Calculated properties

* Mg4VRh5 (P4/mmm): DFT (r2SCAN) real relative permittivity (n² − k²) at 633 nm -3.8, Im(ε) at 633 nm 19
* Al2IrRhCo2Mn2 (#115): DFT (r2SCAN) real relative permittivity (n² − k²) at 633 nm 11, Im(ε) at 633 nm 18
* NbMoIr2 (P4/mmm): DFT (r2SCAN) real relative permittivity (n² − k²) at 633 nm 4.7, Im(ε) at 633 nm 29
* Sc2HfCu (P4/mmm): DFT (r2SCAN) real relative permittivity (n² − k²) at 633 nm -5.1, Im(ε) at 633 nm 13
* Ba2Zn4Ge3Bi (#115): DFT (r2SCAN) real relative permittivity (n² − k²) at 633 nm 9.2, Im(ε) at 633 nm 21
* Zr2MnRu (Fm-3m): DFT (r2SCAN) real relative permittivity (n² − k²) at 633 nm 0.38, Im(ε) at 633 nm 20
* HfY2Rb3S6 (#12): r²SCAN+rVV10 real relative permittivity (n² − k²) at 633 nm 4.8, Im(ε) at 633 nm 1.1
* Cu2CeLiP2 (#164): DFT (r2SCAN) real relative permittivity (n² − k²) at 633 nm 11, Im(ε) at 633 nm 18
* Ga12BaGe4 (#204): DFT (r2SCAN) real relative permittivity (n² − k²) at 633 nm -9.7, Im(ε) at 633 nm 27
* TiPtZn2 (P21/m): DFT (r2SCAN) real relative permittivity (n² − k²) at 633 nm -2.6, Im(ε) at 633 nm 22
* Sr2NiAuAs2 (P-6m2): DFT (r2SCAN) real relative permittivity (n² − k²) at 633 nm 6.6, Im(ε) at 633 nm 6.7
* Ti4N3 (I4/mmm): DFT (r2SCAN) real relative permittivity (n² − k²) at 633 nm -5.0, Im(ε) at 633 nm 17
* Fe15Pd (Pm-3m): DFT (r2SCAN) real relative permittivity (n² − k²) at 633 nm -2.3, Im(ε) at 633 nm 18
* Zn3PdSc (#221): DFT (r2SCAN) real relative permittivity (n² − k²) at 633 nm -9.4, Im(ε) at 633 nm 10
* In2Pt3RhY2 (#156): DFT (r2SCAN) real relative permittivity (n² − k²) at 633 nm -3.9, Im(ε) at 633 nm 16
* MoLa2N3 (#71): DFT (r2SCAN) real relative permittivity (n² − k²) at 633 nm 3.3, Im(ε) at 633 nm 11
* Sc4Sb3As (#65): DFT (r2SCAN) real relative permittivity (n² − k²) at 633 nm 7.4, Im(ε) at 633 nm 14
* Zn4Pd5Hf (#123): DFT (r2SCAN) real relative permittivity (n² − k²) at 633 nm -8.8, Im(ε) at 633 nm 9.5
* Ag3TeSe (#155): DFT (r2SCAN) real relative permittivity (n² − k²) at 633 nm 3.7, Im(ε) at 633 nm 3.6
* Al8AuRh2 (#12): DFT (r2SCAN) real relative permittivity (n² − k²) at 633 nm 4.7, Im(ε) at 633 nm 22
* rock-salt NbC: DFT (r2SCAN) real relative permittivity (n² − k²) at 633 nm -1.9, Im(ε) at 633 nm 9.8
* Hf4ZnIn2 (Cmmm): DFT (r2SCAN) real relative permittivity (n² − k²) at 633 nm 5.5, Im(ε) at 633 nm 24
* AlPtPdMg (#216): DFT (r2SCAN) real relative permittivity (n² − k²) at 633 nm -9.1, Im(ε) at 633 nm 5.6
* Eu2O2Te (#139): DFT (r2SCAN) real relative permittivity (n² − k²) at 633 nm 1.9, Im(ε) at 633 nm 0.42